gas-phase dissociation La(NMe2)2(OH) → La(NMe2)(OH) + NMe2; PBE0-D3(BJ)//ωB97X-D3(BJ) (remark: not checked against measurements); BDE(0 K) 3.20 eV
the aqueous equilibrium [Hf(OH)6]²⁻ + C3H6O3 ⇌ [Hf(C3H4O3)(OH)4]²⁻ + 2 H2O, ligand, in any protonation state: L-lactate; PBE0-D3(BJ)/SMD//B3LYP-D4 with 12 explicit outer waters (remark: not checked against measurements, and ωB97M-V/SMD's mean absolute error on binding constants is 2.5 log units; a structure keeps a stray imaginary mode); log K at 25 °C 11.7
Si(001)-(2×1), otherwise clean, 1 subsurface Ge atom under the site, reaction SiH2Cl* → SiH2* + Cl* (decomposition of an adsorbed fragment; the group's Cl moves to a surface Si atom that is three or more bonds from its site, and its Si atom bonds to a surface Si atom that is two bonds from its site) at the two atoms of one dimer (Si-SiH2Cl and Si-Cl), A = 2.36 nm² per surface cell; transition-state theory on HSE06-D3(BJ)//r²SCAN+rVV10 (remark: r2SCAN+rVV10 missed its lab check on barriers; a state with two lone dangling bonds may have a lower, spin-polarized form; the reference surface relaxed to a lower form); log10[k(400 °C)/s⁻¹] 7.6
(0001) facet of LaF₃, ligand transfer F* + AlH(CH3)2 → H* + AlF(CH3)2, which hands H to a top La atom (originally bonded to 9 F), surface area of 1.33 nm² per cell; transition-state theory on r²SCAN+rVV10 (remark: this method missed its lab check on barriers; a higher saddle may lie on the way; a lower path may exist; other bonds change too; the barrier may be largely the molecule's release from another site; the products lie above the transition state; the saddle may be that of another motion); log10(k/s⁻¹) from the adsorbed state at 150 °C 0.6; log10(k/s⁻¹) from the adsorbed state at 250 °C 2.7; log10(k/s⁻¹) from the adsorbed state at 350 °C 4.0
CH₃OH* dissociation into CH₃* and OH* on Mo(110) with 2.9 preadsorbed (CH₃)₃CN per nm², in-plane cell area 1.75 nm²; RPBE//rev-vdW-DF2 (remark: a structure isn't fully relaxed; a lower path, on which other bonds change too, may exist; the clean surface's cell may differ in width); ΔEa,app (covered − clean), with gas-phase reference states 0.71 eV
HfSiO4 (I41/amd), Zr migration by the interstitial mechanism, path: the lowest for long-range travel along one line, charge +2; r²SCAN (remark: not checked against measurements); lowest principal value of the elastic dipole difference, saddle point minus orientation-averaged ground state (positive = expansive) -4.5 eV; ΔP2 (ΔP1 ≤ ΔP2 ≤ ΔP3), principal values of the saddle-point elastic dipole minus the orientation-averaged ground-state dipole, positive = expansive 2.5 eV; maximum eigenvalue of the elastic dipole difference P_saddle − ⟨Pgs⟩, with ⟨ ⟩ the average over orientations (positive = expansive) 10.2 eV
a-SiO₂ surface at a coverage of 4.1 OH/nm², band of the Si-O stretch of O bonded to Hf and Si (mixed with the antisymmetric Hf-O stretch of O bonded to Hf and Si; the lower in wavenumber of 2 such; one mode per cell) at the reacting site before the step (O)2HfCl2* + H2O → (O)2HfCl(OH)* + HCl (earlier: HfCl4 binds at O-H and loses Cl as HCl, then the grafted group loses Cl as HCl to another O-H), in-plane cell area of 1.5 nm²; rev-vdW-DF2 (remark: one small patch, and a learned potential made the glass); mean bond length ⟨r⟩ of the stretching bonds 1.616 angstrom
zinc-blende ZnS (F-43m), interstitial Pd; HSE (remark: a lower state may be missing; a further charge may be stable; a charge may not be stable; this method missed its lab check); most positive stable charge state 2 e
wurtzite ZnS with 16.7% Cd on the cation sublattice, zero stress, single Zn₄₀Cd₈S₄₈ SQS, monodomain state; r²SCAN+rVV10; clamped-ion piezoelectric constant e33 -0.71 C/m2; piezoelectric tensor component e33, internal-displacement contribution 0.99 C/m2; C33 at fixed internal atomic coordinates 176 GPa
hydroxylated (0001) face of hexagonal-phase La₂O₃ in a rearranged configuration with OH, after exchanging 10.0 OH per square nanometer for bromine, removal of one surface atom as LaBr3(g), surface area of 1.20 nm² per cell; HSE06//r²SCAN+rVV10 (remark: not checked against measurements; a rebuilt layer, which a real surface needn't reach; an upper bound); removal energy at the easiest site found, with any ligands taken from the surface 5.00 eV
a-InGaO (In:Ga = 2:1), Ga atom (with a share of the trapped electrons; neighbours O at 1.90, 1.91, 2.07 and 2.12 Å; nearest metal Ga at 2.60 Å; 1.85 Å from the defect) at an O vacancy holding one H (charge -1; as H on metal; the missing O was bonded to 1 In and 2 Ga; nearest metals Ga at 1.8 Å, Ga at 2.0 Å, In at 2.4 Å, Ga at 2.8 Å and In at 3.1 Å); r²SCAN ΔSCF (remark: not checked against measurements; a learned potential made the glass; it may ionize in a larger cell; metals trap two of the electrons, and in HSE06 such forms are almost never as stable as charge +1; without the cell's charged background, about 0.2 eV higher per unit of positive charge); Ga 2p XPS binding energy shift vs. the mean over Ga atoms in the defect-free film -0.63 eV
Mo at the Σ5 (210)[001] symmetric tilt grain boundary in bcc W, substituting for W, 1.11 solute atoms per nm²; PBEsol + Landauer transport (remark: the same calculation in r2SCAN missed its lab check on pure metals' clean boundaries; may not be converged); ΔRA relative to the clean boundary 0 fΩ m²; areal resistance 1.33 fΩ m²; electron reflection coefficient R (mean) 55.5 %; areal Landauer conductance 0.4164 ×10¹⁵ S/m²
an extra Mg atom in borophosphosilicate glass with three B and two P to 14 Si, charge 0, mean over cells; PBEsol on r²SCAN geometries (remark: not checked against measurements; the glass is a bond-switching model; a lower path may be missing); ΔE‡ for 10 Å migration from the lowest-energy site 2.31 eV
gaseous AsMe2(SiMe3), name: dimethyl(trimethylsilyl)arsine; binary-encounter-Bethe (BEB) theory on Hartree-Fock orbitals with an ωB97M-V threshold (remark: not checked against measurements); total cross section for ionization by electron impact at 50 eV 21.3 Å²; total cross section for ionization by electron impact at 70 eV 22.1 Å²; total cross section for ionization by electron impact at 100 eV 21.0 Å²; total cross section for ionization by electron impact at 200 eV 16.1 Å²; total cross section for ionization by electron impact at 500 eV 9.21 Å²; total cross section for ionization by electron impact at 1000 eV 5.52 Å²
HCHO* dissociation to CH₂* + O* on PF₃/Rh(111) with 3.0 PF₃ species/nm², in-plane cell area 1.01 nm²; harmonic transition-state theory on optB88-vdW//rev-vdW-DF2 (remark: the same calculation in rev-vdW-DF2 missed its lab check on clean surfaces' barriers); base-10 logarithm of the forward reaction rate constant in s⁻¹ at 200 °C 2.5; base-10 logarithm of the forward reaction rate constant in s⁻¹ at 300 °C 4.4; base-10 logarithm of the forward reaction rate constant in s⁻¹ at 400 °C 5.8; log10 of the reverse rate constant in s⁻¹ at 300 °C, per site at unit coverages 2.3
ZnSe, pair made of Li replacing Zn and N replacing Se, charge-state-specific ground-state geometry; DD-r²SCAN (remark: the pair may not be bound; not checked against measurements); lowest principal value of the defect elastic dipole, q = -2, Fermi energy at the valence-band maximum (expansion positive) -11.2 eV; intermediate principal double-force moment of the defect (elastic dipole, positive = expansive), charge -2, Fermi level at the top of the valence band -11.2 eV; elastic dipole tensor, max. principal value (q = -2, EF at VBM, > 0 for expansion) -9.7 eV